DFT results

| crystal | symmetry | case | measured | theory | result |
|---|---|---|---|---|---|
| Mg3Al2O6 | R3m | - | - | r2SCAN | wavenumber of the lowest-lying optical phonon at the Brillouin zone centre (negative if imaginary) 85.48 cm^-1 |
| rock-salt ZnO | Fm-3m | -1.5% uniaxial strain along [111], other dimensions held | unstrained ZnO (hexagonal, P63mc): size of the birefringence = 0.016 (at 589 nm); unstrained ZnO (wurtzite, P63mc): electronic permittivity = 3.75, refractive index = 2.029 (300 K, one of two principal indices) | PBEsol+D4 | wavenumber of the lowest-lying optical phonon at the Brillouin zone centre (negative if imaginary) 253.8 cm^-1; mean high-frequency relative permittivity 5.337; long-wavelength index of refraction (isotropic average) 2.310; birefringence (n$_{e}$ − n$_{o}$) -0.011 |
| MgLiCuSnS$_{4}$ | I-4, no. 82 | +1% biaxial strain in the (001) plane | - | PBEsol | wavenumber of the lowest-lying optical phonon at the Brillouin zone centre (negative if imaginary) 80.48 cm^-1 |
| Y$_{3}$Zn$_{2}$Ga | P4/mmm, no. 123 | - | - | LDA | wavenumber of the lowest-lying optical phonon at the Brillouin zone centre (negative if imaginary) 80.37 cm^-1 |
| CaAg$_{4}$P$_{2}$ | Cmmm, no. 65 | at 10 GPa | - | HISS | wavenumber of the lowest-lying optical phonon at the Brillouin zone centre (negative if imaginary) 85.42 cm^-1 |
| ScSb$_{3}$SeTe$_{5}$ | R3m, no. 160 | - | - | rVV10 | wavenumber of the lowest-lying optical phonon at the Brillouin zone centre (negative if imaginary) 19.77 cm^-1 |
| V$_{10}$InGa | C2/m, no. 12 | - | - | PET-OMAD-S (machine-learned potential) | wavenumber of the lowest-lying optical phonon at the Brillouin zone centre (negative if imaginary) 75.15 cm^-1 |
| TiOsTe | F-43m, no. 216 | - | - | r2SCAN | wavenumber of the lowest-lying optical phonon at the Brillouin zone centre (negative if imaginary) 188.6 cm^-1; birefringence (n$_{e}$ − n$_{o}$) 0.000 |
| Nb$_{2}$IrPt$_{5}$ | I4/mmm, no. 139 | -3% uniaxial strain along [100], other dimensions held | - | r2SCAN | wavenumber of the lowest-lying optical phonon at the Brillouin zone centre (negative if imaginary) 65.71 cm^-1 |
| Ga$_{4}$Al$_{3}$As$_{7}$ | R3m, no. 160 | - | - | PBEsol | wavenumber of the lowest-lying optical phonon at the Brillouin zone centre (negative if imaginary) 35.55 cm^-1 |
| Fr$_{4}$ZnSb$_{2}$ | R-3m, no. 166 | - | - | HSE06 | wavenumber of the lowest-lying optical phonon at the Brillouin zone centre (negative if imaginary) 18.08 cm^-1 |
| Sn$_{4}$SSe$_{2}$Te | C2/m, no. 12 | on the lattice of Pb4SSe2Te | - | PET-OMAD-S (machine-learned potential) | wavenumber of the lowest-lying optical phonon at the Brillouin zone centre (negative if imaginary) -67.60 cm^-1 |